RhSn (#62) by DFT-r2SCAN => shortest Rh–Sn distance 2.66 Å
C₆H₆ClN (#62) by r2SCAN+rVV10 => shortest H–N distance 1.01 Å, shortest C–H distance 1.08 Å, shortest C–N distance 1.38 Å, distance between nearest carbon atoms 1.39 Å, shortest C–Cl distance 1.75 Å
In(SeO₄)F (#12) by DFT-r2SCAN => shortest Se–O distance 1.63 Å, shortest In–F distance 2.10 Å
LaPd₄In₈ (#139) by DFT-r2SCAN => shortest Pd–In distance 2.82 Å, shortest La–In distance 3.27 Å
Ag₂Cu₃F₈ (#12) by DFT-r2SCAN => shortest Cu–F distance 1.89 Å, shortest Ag–F distance 2.34 Å
Mg₄Pd₅Sb₄ (#160) by DFT-r2SCAN => shortest Mg–Pd distance 2.64 Å, shortest Pd–Sb distance 2.70 Å
Pb₂Bi₂O₇ (#8) by DFT-r2SCAN => shortest Pb–O distance 2.13 Å, shortest Bi–O distance 2.18 Å
Cs₂KZrCl₆ (#225) by r2SCAN+rVV10 => shortest Zr–Cl distance 2.54 Å, shortest K–Cl distance 2.92 Å, shortest Cs–Cl distance 3.86 Å
Cu₈ZnGe₂ (#71) by DFT-r2SCAN => shortest Cu–Ge distance 2.45 Å, shortest Cu–Zn distance 2.49 Å, distance between nearest copper atoms 2.54 Å
Pd₂AuGa₂ (#127) by DFT-r2SCAN => shortest Pd–Ga distance 2.56 Å, shortest Au–Ga distance 2.73 Å
ZnCo₂Cl₆ (#15) by r2SCAN+U+rVV10 => shortest Zn–Cl distance 2.26 Å, shortest Co–Cl distance 2.28 Å
ScAsS (#62) by DFT-r2SCAN => distance between nearest arsenic atoms 2.45 Å, shortest Sc–S distance 2.60 Å
La₉YMg₂ (#123) by DFT-r2SCAN => distance between nearest lanthanum atoms 3.63 Å, shortest La–Mg distance 3.64 Å, shortest La–Y distance 3.68 Å
BaSrCa₂Sb₂O (#107) by r2SCAN+rVV10 => shortest Ca–O distance 2.42 Å, shortest Sr–O distance 2.62 Å, shortest Ba–O distance 3.11 Å, shortest Ca–Sb distance 3.28 Å
Sc₃Ag₄Ge₄ (#71) by DFT-r2SCAN => shortest Ag–Ge distance 2.52 Å, shortest Sc–Ge distance 2.98 Å
Ag₂InAl (#25) by DFT-r2SCAN => shortest Ag–Al distance 2.70 Å, shortest Ag–In distance 2.81 Å
HgS (#31) by r2SCAN+rVV10 => shortest Hg–S distance 2.43 Å
Y7Pd2Zn (P4/mbm) by DFT-r2SCAN => shortest Y–Pd distance 2.90 Å, shortest Y–Zn distance 3.11 Å
RbNaPu₂Cl₈ (#10) by r2SCAN+rVV10 => shortest Pu–Cl distance 2.66 Å, shortest Na–Cl distance 2.75 Å, shortest Rb–Cl distance 3.11 Å
TlAg₂VS₄ (#121) by DFT-r2SCAN => shortest V–S distance 2.16 Å, shortest Ag–S distance 2.56 Å, shortest Tl–S distance 3.15 Å
ScPdZnIn (#216) by DFT-r2SCAN => shortest Pd–In distance 2.83 Å, shortest Sc–Pd distance 2.83 Å, shortest Sc–Zn distance 2.83 Å
FePd₆Te (#123) by DFT-r2SCAN => shortest Fe–Pd distance 2.71 Å, distance between nearest palladium atoms 2.71 Å, shortest Pd–Te distance 2.80 Å
Tl₂NiNp₃O₁₂ (#12) by DFT-r2SCAN => shortest Np–O distance 1.86 Å, shortest Ni–O distance 2.00 Å, shortest Tl–O distance 2.85 Å
Na₃Cu₂US₆ (#12) by DFT-r2SCAN => shortest Cu–S distance 2.32 Å, shortest U–S distance 2.53 Å, shortest Na–S distance 2.69 Å
PtCuGa (P3m1) by DFT-r2SCAN => shortest Cu–Ga distance 2.49 Å, shortest Pt–Ga distance 2.54 Å
C₃H₉B₃Cl₉N₃Si₃ (#161) by r2SCAN+rVV10 => shortest N–H distance 1.01 Å, shortest C–H distance 1.09 Å, shortest B–N distance 1.43 Å, shortest Si–C distance 1.83 Å, shortest Si–Cl distance 2.04 Å
Ca6Ir2In (Immm) by DFT-r2SCAN => distance between nearest iridium atoms 2.59 Å, shortest Ir–In distance 2.81 Å, shortest Ca–Ir distance 2.85 Å, shortest Ca–In distance 3.33 Å
MgAg₈Sn₂ (#71) by DFT-r2SCAN => distance between nearest silver atoms 2.84 Å, shortest Ag–Sn distance 2.89 Å, shortest Mg–Ag distance 2.90 Å
C₁₅H₉NO₄ (#2) by r2SCAN+rVV10 => shortest C–H distance 1.08 Å, shortest C–O distance 1.22 Å, shortest O–N distance 1.23 Å, distance between nearest carbon atoms 1.35 Å
Nb₅B₂Sb (#140) by DFT-r2SCAN => distance between nearest boron atoms 2.21 Å, shortest Nb–B distance 2.42 Å, shortest Nb–Sb distance 2.79 Å
Ba₄PdSBr₂ (#10) by r2SCAN+rVV10 => shortest Ba–Pd distance 3.10 Å, shortest Ba–S distance 3.15 Å, shortest Ba–Br distance 3.42 Å
C18H16CdN14O2 (P-1) by r2SCAN+rVV10 => shortest O–H distance 0.98 Å, shortest C–H distance 1.08 Å, distance between nearest nitrogen atoms 1.30 Å, shortest C–N distance 1.31 Å, distance between nearest carbon atoms 1.38 Å, shortest Cd–N distance 2.31 Å